Computed values

| Compound | Space group | Functional | Result |
|---|---|---|---|
| BaMn5O7 | P63mc | PBE+U | volume 14.1 Å3/atom |
| LaNiIn2 | Cmmm, orthorhombic | MACE-MPA-0 (machine-learned potential) | formation energy from the elements -0.44 eV per atom |